Computed values

HfNbMo₂ (space group P2/m) / DFT-PBEsol / mean distance from the Hf site to its 14 nearest neighbours 2.996 Å
Zr₂Ti₂Hf₃Si₅ (space group C2) / DFT-r2SCAN / mean distance from the Hf site to its 14 nearest neighbours 3.052 Å
TiHfNb₃Ru₅ (space group Pm) / DFT-PBE / mean distance from the Hf site to its 14 nearest neighbours 2.948 Å